DFT results

crystal & space group & system & functional & remark & classical capture barrier from the configuration-coordinate curves (electron capture at charge -1) [eV] & Marcus capture barrier (electron capture at charge -1) [eV] \\
\hline
monoclinic HfO2 & P21/c & Pb on Hf's site, net spin 1 μB at charge -1 and 0 μB at charge -2 & HSE & one charge is never the lowest (negative U); such barriers missed their lab check, and real ones can be far lower & 0.61 & 0.62 \\